Ga3Sr2 (Cmcm) | HSE06 | density of states within about 0.4 eV of the Fermi level 0.451 states/eV per atom
tetragonal Cu3AsS4 | LDA | density of states within about 0.4 eV of the Fermi level 0.235 states/eV per atom
Ni2MgO4 (Cmcm), neutral F interstitial defect, 42-atom supercell | PBEsol (remark: doubtful: the cells may be in different spin or electronic states, so their differences needn't come from the stated change) | density of states within about 0.4 eV of the Fermi level 0.465 states/eV per atom | spin polarisation near the Fermi level 0.62 % | net spin moment of the cell 5.537 μB | largest spin moment on one atom 0.742 μB
Al3Cu3Pt (R3m), Zn-on-Al substitution (next to 9 Al and 3 Pt), 1/12 substitution | r2SCAN | density of states within about 0.4 eV of the Fermi level 0.322 states/eV per atom